DFT results

Calculations on cubic Y2O3 (Ia-3, no. 206) with r2SCAN yield an optical dielectric constant calculated with r2SCAN of 3.75. As measured, Y2O3 (Ia-3) has an electronic permittivity of 3.7 (square of refractive index).

Calculations on BN (F-43m) with r2SCAN yield an optical dielectric constant calculated with r2SCAN of 4.45. Measurements on BN (F-43m) find an electronic permittivity of 4.5 (cubic, 300 K).

Calculations on Hf3SiO8 (P-43m) with r2SCAN yield an optical dielectric constant calculated with r2SCAN of 4.41.

Calculations on CuMg2GaSe4 (I-4, no. 82) with r2SCAN yield an optical dielectric constant calculated with r2SCAN of 5.96.